Simulation summary

Q: What does DFT (PBEsol) give for CsCl-type PdCa in Pm-3m?
A: The energy of formation is -0.61 eV per atom.

Task: estimate the DFT (PBE) result for TiYSc2O6 in R32.
Answer: energy of formation -3.16 eV per atom

Task: estimate the DFT-LDA result for Ti4HfCN4 in Imm2 (remark: doubtful: it includes the strain energy of another functional's geometry).
Answer: energy of formation -1.94 eV per atom

Q: What does DFT (PBE) give for ZrSiO4 in P2 (remark: doubtful: it includes the strain energy of another functional's geometry)?
A: The energy of formation is -3.01 eV per atom.
As measured, ZrSiO4 (phase not stated) has a formation enthalpy of -2033 kJ/mol (298 K).

Task: estimate the DFT (PBE) result for Mn3NiLi2O8 in R-3m (remark: not the ground state).
Answer: energy of formation -1.72 eV per atom

Task: estimate the LAK result for Al2Cu3S6 in R3 (remark: doubtful: it includes the strain energy of another functional's geometry).
Answer: energy of formation -0.75 eV per atom

Q: What does DFT-LDA give for alpha-lithium gallate?
A: The energy of formation is -2.28 eV per atom.

Task: estimate the DFT (PBE) result for Al3GaTiZr3 in Pm.
Answer: energy of formation -0.44 eV per atom

Task: estimate the DFT (r2SCAN) result for Nb2SC in Imm2 (remark: doubtful: it includes the strain energy of another functional's geometry).
Answer: energy of formation -0.80 eV per atom

Q: What does DFT (r2SCAN) give for BaPbZr2O6 in Cm?
A: The energy of formation is -3.20 eV per atom.

Q: What does rev-vdW-DF2 give for CuPt in Cmmm (remark: doubtful: it includes the strain energy of another functional's geometry)?
A: The energy of formation is -0.09 eV per atom.

Q: What does MACE-MPA-0+D3(BJ) (machine-learned potential) give for BiSbTe3 in C2/m (C2/m order with 67% unlike pairs)?
A: The energy of formation is -0.20 eV per atom.